Computed values

When Ga3AlAs3Sb (space group Cm) is calculated with DFT-r2SCAN, the absorption edge at α = 10 μm⁻¹ is 2.105 eV, the optical reflectance for 589 nm light is 37.88 %, the refractive index at a wavelength of 589 nm is 4.146, the extinction coefficient at 589 nm is 0.467, the refractive index at a wavelength of 193 nm is 1.174 and the extinction coefficient at 193 nm is 2.635.
When K incorporated on the Ag sublattice (K_Ag) in AgBS2 (space group #161) (1 of 6 replaced) is calculated with mBEEF, the absorption edge at α = 10 μm⁻¹ is 2.596 eV, the optical reflectance for 589 nm light is 18.75 %, the refractive index at a wavelength of 589 nm is 2.527, the extinction coefficient at 589 nm is 0.001, the refractive index at a wavelength of 193 nm is 2.222 and the extinction coefficient at 193 nm is 0.967.
As measured, C (Fd-3m) has a refractive index of 2.42 (diamond, visible light). We ran WC on cubic diamond (carbon) and found that its absorption edge at α = 10 μm⁻¹ is 5.676 eV, its optical reflectance for 589 nm light is 17.61 %, its refractive index at a wavelength of 589 nm is 2.446, its extinction coefficient at 589 nm is 0.000, its refractive index at a wavelength of 193 nm is 3.005 and its extinction coefficient at 193 nm is 0.328.
We ran DFT-PBEsol on CdLi4N2 (space group #12) and found that its absorption edge at α = 10 μm⁻¹ is 1.965 eV, its optical reflectance for 589 nm light is 32.65 %, its refractive index at a wavelength of 589 nm is 3.509, its extinction coefficient at 589 nm is 0.714, its refractive index at a wavelength of 193 nm is 1.520 and its extinction coefficient at 193 nm is 1.228.
When CuLaSrS3 (space group #63) is calculated with GW (G0W0@r²SCAN), the absorption edge at α = 10 μm⁻¹ is 3.562 eV, the optical reflectance for 589 nm light is 19.83 %, the refractive index at a wavelength of 589 nm is 2.605, the extinction coefficient at 589 nm is 0.000, the refractive index at a wavelength of 193 nm is 2.634 and the extinction coefficient at 193 nm is 1.325.
We ran DFT-HSE06 on CuMg2F8 (space group #12) and found that its absorption edge at α = 10 μm⁻¹ is 2.046 eV, its optical reflectance for 589 nm light is 21.47 %, its refractive index at a wavelength of 589 nm is 2.574, its extinction coefficient at 589 nm is 0.581, its refractive index at a wavelength of 193 nm is 0.445 and its extinction coefficient at 193 nm is 0.127.
When Au2BaGeS2Se2 (space group #18) is calculated with DFT-r2SCAN, the absorption edge at α = 10 μm⁻¹ is 2.576 eV, the optical reflectance for 589 nm light is 25.93 %, the refractive index at a wavelength of 589 nm is 3.074, the extinction coefficient at 589 nm is 0.042, the refractive index at a wavelength of 193 nm is 1.978 and the extinction coefficient at 193 nm is 1.951.
We ran DFT-r2SCAN on Ca2Sb2O2Se3 (space group C2/m) and found that its absorption edge at α = 10 μm⁻¹ is 1.519 eV, its optical reflectance for 589 nm light is 44.58 %, its refractive index at a wavelength of 589 nm is 4.081, its extinction coefficient at 589 nm is 1.907, its refractive index at a wavelength of 193 nm is 1.831 and its extinction coefficient at 193 nm is 1.592.
When ScTaO4 (space group Pnc2) is calculated with mBJ, the absorption edge at α = 10 μm⁻¹ is 5.330 eV, the optical reflectance for 589 nm light is 12.37 %, the refractive index at a wavelength of 589 nm is 2.085, the extinction coefficient at 589 nm is 0.000, the refractive index at a wavelength of 193 nm is 2.888 and the extinction coefficient at 193 nm is 1.107.
We ran HSE06+D3(BJ) on Zn2SbPI2 (space group #6) and found that its absorption edge at α = 10 μm⁻¹ is 2.549 eV, its optical reflectance for 589 nm light is 26.31 %, its refractive index at a wavelength of 589 nm is 3.101, its extinction coefficient at 589 nm is 0.114, its refractive index at a wavelength of 193 nm is 1.524 and its extinction coefficient at 193 nm is 2.137.
We ran LAK on Pb8Se3S5 (space group #10) and found that its absorption edge at α = 10 μm⁻¹ is 2.130 eV, its optical reflectance for 589 nm light is 39.56 %, its refractive index at a wavelength of 589 nm is 4.343, its extinction coefficient at 589 nm is 0.442, its refractive index at a wavelength of 193 nm is 0.762 and its extinction coefficient at 193 nm is 1.532.
We ran CAM-B3LYP on NaSbSeS (space group #10) and found that its absorption edge at α = 10 μm⁻¹ is 4.462 eV, its optical reflectance for 589 nm light is 21.67 %, its refractive index at a wavelength of 589 nm is 2.742, its extinction coefficient at 589 nm is 0.000, its refractive index at a wavelength of 193 nm is 3.537 and its extinction coefficient at 193 nm is 2.858.
When Ag2BeSiTe2Se2 (space group #5) is calculated with HLE17, the absorption edge at α = 10 μm⁻¹ is 2.476 eV, the optical reflectance for 589 nm light is 25.53 %, the refractive index at a wavelength of 589 nm is 3.038, the extinction coefficient at 589 nm is 0.112, the refractive index at a wavelength of 193 nm is 1.949 and the extinction coefficient at 193 nm is 1.732.
We ran GW (G0W0@r²SCAN) on YScTa2O8 (space group P2) and found that its absorption edge at α = 10 μm⁻¹ is 6.431 eV, its optical reflectance for 589 nm light is 11.87 %, its refractive index at a wavelength of 589 nm is 2.051, its extinction coefficient at 589 nm is 0.000, its refractive index at a wavelength of 193 nm is 2.983 and its extinction coefficient at 193 nm is 0.134.
When In2AlPSb2 (space group Pm) is calculated with TPSSh, the absorption edge at α = 10 μm⁻¹ is 2.153 eV, the optical reflectance for 589 nm light is 36.31 %, the refractive index at a wavelength of 589 nm is 3.987, the extinction coefficient at 589 nm is 0.411, the refractive index at a wavelength of 193 nm is 1.017 and the extinction coefficient at 193 nm is 2.482.
We ran N12 on Cs2LiAgBr4 (space group P4mm) and found that its absorption edge at α = 10 μm⁻¹ is 4.095 eV, its optical reflectance for 589 nm light is 9.559 %, its refractive index at a wavelength of 589 nm is 1.895, its extinction coefficient at 589 nm is 0.000, its refractive index at a wavelength of 193 nm is 2.396 and its extinction coefficient at 193 nm is 0.984.
We ran HSEsol on VLi3S3Se (space group #160) and found that its absorption edge at α = 10 μm⁻¹ is 3.162 eV, its optical reflectance for 589 nm light is 14.02 %, its refractive index at a wavelength of 589 nm is 2.197, its extinction coefficient at 589 nm is 0.000, its refractive index at a wavelength of 193 nm is 1.544 and its extinction coefficient at 193 nm is 1.871.
We ran DFT-HSE06 on AuCuRb2Cl6 (space group #139) and found that its absorption edge at α = 10 μm⁻¹ is 1.299 eV, its refractive index at a wavelength of 589 nm is 1.192, its refractive index at a wavelength of 193 nm is 1.632 and its extinction coefficient at 193 nm is 0.386.
When Ga2B3P5 (space group #8) is calculated with DFT-HSE06, the absorption edge at α = 10 μm⁻¹ is 3.709 eV, the optical reflectance for 589 nm light is 27.60 %, the refractive index at a wavelength of 589 nm is 3.214, the extinction coefficient at 589 nm is 0.010, the refractive index at a wavelength of 193 nm is 3.143 and the extinction coefficient at 193 nm is 3.408.
In the lab, TiO2 (phase not stated) shows a refractive index of 2.9 (at 488 nm, 298 K). When ramsdellite titanium dioxide (space group #62) is calculated with DFT-HSE06, the absorption edge at α = 10 μm⁻¹ is 4.584 eV, the optical reflectance for 589 nm light is 14.85 %, the refractive index at a wavelength of 589 nm is 2.254, the extinction coefficient at 589 nm is 0.000, the refractive index at a wavelength of 193 nm is 2.410 and the extinction coefficient at 193 nm is 1.406.
We ran B1WC on iron trialuminide (FeAl3) (space group #136) and found that its absorption edge at α = 10 μm⁻¹ is 1.856 eV, its optical reflectance for 589 nm light is 46.90 %, its refractive index at a wavelength of 589 nm is 4.912, its extinction coefficient at 589 nm is 1.433, its refractive index at a wavelength of 193 nm is 1.453 and its extinction coefficient at 193 nm is 3.181.
When Sc3InCr2O12 (space group Amm2) is calculated with evGW0@PBEsol, the absorption edge at α = 10 μm⁻¹ is 4.866 eV, the optical reflectance for 589 nm light is 13.78 %, the refractive index at a wavelength of 589 nm is 2.181, the extinction coefficient at 589 nm is 0.000, the refractive index at a wavelength of 193 nm is 2.444 and the extinction coefficient at 193 nm is 0.864.
When MgBe3Ge4P8 (space group C2) is calculated with DFT-r2SCAN, the absorption edge at α = 10 μm⁻¹ is 2.667 eV, the optical reflectance for 589 nm light is 32.18 %, the refractive index at a wavelength of 589 nm is 3.621, the extinction coefficient at 589 nm is 0.059, the refractive index at a wavelength of 193 nm is 1.730 and the extinction coefficient at 193 nm is 2.794.
We ran TASK on CsTl3K4S4 (space group Pm) and found that its absorption edge at α = 10 μm⁻¹ is 3.776 eV, its optical reflectance for 589 nm light is 13.16 %, its refractive index at a wavelength of 589 nm is 2.139, its extinction coefficient at 589 nm is 0.000, its refractive index at a wavelength of 193 nm is 1.265 and its extinction coefficient at 193 nm is 1.470.